Simulation summary

PBEsol run on tetragonal Mo2Rh3 (space group I4/mmm) finished: volume = 14.5 Å3/atom